compound & system & theory & remark & energy change on moving the solute from its most stable bulk Ir site to the most stable segregation site (negative if bound) [eV] \\
\hline
Ti at the Σ5 (310)[001] symmetric tilt grain boundary in fcc Ir & 1.07 solute atoms per nm² & PBEsol & the same calculation in r2SCAN missed its lab check & -0.22 \\